Calculated properties

When a Cl atom (bonded to Cl) of intact adsorbed Cl2 on HfO₂(001) (monoclinic, hydroxylated, bridging OH at 7.6 nm⁻²) (adsorption density 0.95 nm⁻²) is calculated with HSE06 ΔSCF on r2SCAN+rVV10 geometries (remark: not checked against measurements; less sure, as electrons probably drifted into a level that the hole pulls down), the Cl 2p3/2 core-level shift with respect to Cl bound to another Cl in gaseous Cl₂ is -3.07 eV.